First-principles data

* W (space group Im-3m, cubic), in hydrostatic tension: DFT-r2SCAN length of the most stretched W–W bond at 0% mean linear strain 2.743 Å, length of the most stretched W–W bond at 0.8% mean linear strain 2.765 Å, length of the most stretched W–W bond at 2% mean linear strain 2.797 Å, length of the most stretched W–W bond at 4% mean linear strain 2.852 Å, length of the most stretched W–W bond at 6% mean linear strain 2.907 Å, length of the most stretched W–W bond at 8% mean linear strain 2.962 Å